Simulation summary

formula, space group, case, theory, remark, result
hexagonal sodium tin phosphide NaSnP, "P63mc, #186", "neutral Na vacancy (V_{Na}), 24-atom cell, from the pure elements", DFT-LDA, doubtful, defect formation energy 1.58 eV
tetragonal CdMgSi2As4, "I-4, #82", -, WC, -, mean electron mass 0.09 m_e
thenardite (Na2SO4), "Fddd, #70", "(001) face, 12.5 Å film", GGA-PBE, -, electron affinity 2.26 eV
Ba2NaAgCu2O4, P-1, "neutral Ag-on-Ba antisite, 30-atom cell", GGA-PBE, -, mean outward shift of the defect site's first shell of neighbours 0.132 Å; largest shift of a host atom 0.661 Å